First-principles data

With PBEsol ΔSCF on r²SCAN+rVV10 geometries, we obtain for a surface Al atom (bonded to 3 O, and to F of the adsorbate; 0.6 Å above the adsorbate-free surface's top heavy atom) beside intact adsorbed MoF6 on clean α-Al2O3(0001) surface (surface coverage 0.73 nm⁻²) (remark: its lab check passed, but had no case like this; partly dissociated, with a bond stretched by over 18%; at best metastable, as a reacted form is lower; a bond of the surface opens) a ΔE_B(Al 2p3/2) relative to the substrate line of 0.83 eV.